First-principles data

| crystal | symmetry | system | theory | remark | result |
|---|---|---|---|---|---|
| BiSbTe3 | P2/m | Au on Sb's site, an ordered alloy | r²SCAN+rVV10 | - | Bader charge of the Au atom in charge state -2 -0.26 e |
| silicon carbodiimide nitride | No. 41 | Au substituting for Si | r²SCAN | this charge state isn't settled | Bader charge of the Au atom in charge state +2 0.64 e; Bader charge of the Au atom in charge state 0 1.00 e; Bader charge of the Au atom in charge state -1 0.90 e; Bader charge of the Au atom in charge state -2 0.67 e; Bader charge of the Au atom in charge state -3 0.36 e |